First-principles data

Compound & Case & Theory & Remark & Incorporation energy of the added O relative to O2 at 0 K, uncorrected [eV] \\
\hline
shorted FeCAP made of (001)-oriented Pca21 Hf0.5Zr0.5O2 and Mo(110) electrodes & 8 cation planes thick, ordered alloy, bcc Mo strained to fit the film, abrupt single-domain model, polarization counted from cubic fluorite, polarized from bottom to top, with one added O atom in the top electrode, one per 79 Å², neutral cell & RPBE on r2SCAN+rVV10 geometries & not checked against measurements & -1.09 \\